First-principles data

Q: What does DFT (r2SCAN) give for the 13 non-hydroxyl O atoms (those within 4 Å of the defect) at interstitial H (charge +1; as a hydroxyl; nearest metals Zn at 2.5 Å, In at 2.6 Å, Ga at 2.9 Å, Zn at 2.9 Å and Zn at 3.1 Å) in amorphous InGaZnO$_{4}$ generated with a cooling rate of 3 K/ps (remark: not checked against measurements; a learned potential made the glass; includes a lasting rearrangement of the glass; without the cell's charged background, about 0.2 eV higher per unit of positive charge)?
A: The initial-state contribution to the mean oxygen 1s binding-energy shift from the same atoms in the absence of the defect is -0.01 eV.